Calculated properties

PtPdAg<sub>4</sub> (Pmmm, #47) by hybrid DFT (HSE06) => Debye temperature from elastic constants 235.0 K
RbIBr (C2/m) by MACE-MPA-0 (machine-learned potential) => Debye temperature from elastic constants 93.77 K
Mg<sub>4</sub>HfGe<sub>3</sub>O<sub>12</sub> (P-1, #2) by DFT (PBEsol) => Debye temperature from elastic constants 668.6 K
InGa4AlAs6 (P3m1) by DFT (PBEsol) => Debye temperature from elastic constants 313.2 K
CuAu-ordered CuInS2 (P-4m2) by vdW-DF2 => Debye temperature from elastic constants 263.7 K [experiment: CuInS2 (I-42d): Debye temperature = 264 K (bulk)]
AuGa<sub>2</sub>AlSb<sub>4</sub> (C2/m, #12) by DFT (PBEsol) => Debye temperature from elastic constants 155.8 K
W<sub>2</sub>SiGe<sub>3</sub> (Amm2, #38) by hybrid DFT (HSE06) => Debye temperature from elastic constants 526.9 K
TiSn<sub>3</sub>C<sub>4</sub> (P3m1, #156) by DFT (PBEsol) => Debye temperature from elastic constants 455.6 K